{"compound": "a free-standing (011) film of 8 cation layers cut from monoclinic (P21/c) HfO2", "system": "with 1 HCl taken up on each face per 37 Å² cell", "method": "r2SCAN+rVV10", "remark": "not checked against measurements", "surface stress along the cell's 5.09 Å edge (positive if tensile) [N/m]": -1.73, "surface stress perpendicular to the cell's 5.09 Å edge (positive if tensile) [N/m]": 1.94, "magnitude of the shear surface stress along the cell's 5.09 Å edge [N/m]": 0.16}